CH3O-covered Ir(211), in-plane cell area 1.09 nm² | rev-vdW-DF2 | surface work function at 0.9 adsorbates/nm²: 5.15 eV | mean net charge per adsorbate from Bader analysis, coverage 0.9 per nm²: -0.39 e | surface work function at 1.8 adsorbates/nm²: 4.83 eV | mean net charge per adsorbate from Bader analysis, coverage 1.8 per nm²: -0.40 e | surface work function at 3.7 adsorbates/nm²: 4.25 eV | mean net charge per adsorbate from Bader analysis, coverage 3.7 per nm²: -0.42 e
180° domain wall on the (11-20) plane in wurtzite Al0.833Ga0.167N, {11-20} inversion domain boundary, 240 sites, one random draw of the alloy disorder | LDA on r2SCAN+rVV10 geometries (remark: not checked against measurements) | γDW: 324 mJ/m² | average Peierls-type barrier for one-step motion of a flat domain wall: 310 mJ/m²